Computed values

Calculations on GdOF (space group P4/nmm) with DFT-r2SCAN yield a Gd–O nearest-neighbor distance of 2.28 angstrom and a Gd–F nearest-neighbor distance of 2.52 angstrom.